Crystal  System  Theory  Remark  Result
Ru(10-11) slab with a single F-for-Ru substitution at 4.4 Å depth  -  BEEF-vdW on rescaled rev-vdW-DF2 geometries  the same calculation in rev-vdW-DF2 missed its lab check on pure metals  F-for-Ru substitutional energy with μ(F) = E(HF, gas) − ½E(H2, gas) and μ(Ru) = E(solid Ru) per atom 4.38 eV
single Pd-for-N substitution in the top atomic plane of a TiN(100) slab  off-site relaxation of Pd  RPBE on rescaled rev-vdW-DF2 geometries  the same calculation in rev-vdW-DF2 missed its lab check on pure metals  substitution energy of Pd for N, Pd from solid Pd, N returned to gaseous NH3 minus 3/2 H2 0.96 eV; segregation energy E_seg with respect to the same type of site at a depth of 4.3 Å (negative if this site is favoured) -4.49 eV
Sc-substituted NbSi2(10-12) (Si-terminated, one Si → Sc, site depth 4.1 Å)  -  BEEF-vdW on rescaled rev-vdW-DF2 geometries  the same calculation in rev-vdW-DF2 missed its lab check on pure metals  substitution energy of Sc for Si relative to bulk Sc and bulk Si 1.30 eV
isolated Sc impurity on an outermost-layer site of the (111) surface of ferromagnetic Ni  -  RPBE on rescaled rev-vdW-DF2 geometries  the same calculation in rev-vdW-DF2 missed its lab check on pure metals  ΔE for host + Sc(s) → host with Sc replacing one Ni + Ni(s, ferromagnetic) -1.60 eV; segregation energy E_seg with respect to the same type of site at a depth of 4.0 Å (negative if this site is favoured) -0.75 eV
one H atom filling a single Si vacancy 1.9 Å beneath the Co/Si-terminated (110) facet of CoSi2  -  rev-vdW-DF2  this method missed its lab check on pure metals  E_sub(H_Si), references ½ H2 gas and solid Si 1.71 eV; segregation energy E_seg with respect to the same type of site at a depth of 3.8 Å (negative if this site is favoured) -0.32 eV
Zr_Rh defect 1.8 Å below the Rh(100) surface  -  RPBE on rescaled rev-vdW-DF2 geometries  the same calculation in rev-vdW-DF2 missed its lab check on pure metals  substitution energy of Zr for Rh relative to bulk Zr and bulk Rh -2.43 eV; segregation energy E_seg with respect to the same type of site at a depth of 3.7 Å (negative if this site is favoured) -0.45 eV
Sn-substituted C54-TiSi2(131) (one Ti site, 2.8 Å below the Si/Ti-terminated surface)  indexed with a < b < c  r²SCAN+rVV10 on rescaled rev-vdW-DF2 geometries  the same calculation in rev-vdW-DF2 missed its lab check on pure metals  formation energy of substitutional Sn on the Ti site (relative to bulk solid α-Sn and Ti) 4.52 eV; segregation energy E_seg with respect to the same type of site at a depth of 4.6 Å (negative if this site is favoured) 0.13 eV
Br in place of one Mo atom 1.7 Å below the Si-terminated hexagonal MoSi2(10-11) surface  Br relaxes off the site  RPBE on rescaled rev-vdW-DF2 geometries  the same calculation in rev-vdW-DF2 missed its lab check on pure metals; a host atom moved far off its site; metastable, as a structure with a displaced host atom lies lower  Br-for-Mo substitutional energy with μ(Br) = E(HBr, gas) − ½E(H2, gas) and μ(Mo) = E(solid Mo) per atom 2.15 eV
MnP-type RhSi(011), Si-terminated, with one top-plane Si replaced by Ir  unit cell with b < a < c  rev-vdW-DF2  this method missed its lab check on pure metals  substitution energy of Ir for Si relative to bulk Ir and bulk Si 3.01 eV; segregation energy E_seg with respect to the same type of site at a depth of 4.2 Å (negative if this site is favoured) -0.72 eV
Ga in place of one N atom 4.8 Å below the N-terminated ε-TaN(10-11) surface  -  r²SCAN+rVV10 on rescaled rev-vdW-DF2 geometries  the same calculation in rev-vdW-DF2 missed its lab check on pure metals  E_subst(Ga_N), chemical potentials μ_Ga = μ(GaH3, gas) − 3/2 μ(H2) and μ_N = μ(NH3, gas) − 3/2 μ(H2) 5.82 eV